According to DFT (LDA), ordered HgSe0.4Te0.6 (R3m) (uniaxial [1-100] strain of -0.75%) has a cell volume per atom of 31.5 Å^3/atom.

According to r²SCAN+rVV10, InCa2NaBr6 (R3) has a cell volume per atom of 32.5 Å^3/atom.